compound  symmetry  functional  result
orthorhombic ZnAlSbTe  Pmm2  the study of doping limits (r2SCAN, against HSE06's band edges)  CBM energy minus n-type Fermi-level pinning energy 0.304 eV
defect chalcopyrite CdAl2Se4  I-4  the study of doping limits (r2SCAN+rVV10, against HSE06's band edges)  CBM energy minus n-type Fermi-level pinning energy 0.14 eV; VBM-referenced Fermi energy at the hole-doping limit 0.77 eV; larger of the n-type and p-type doping limits 0.77 eV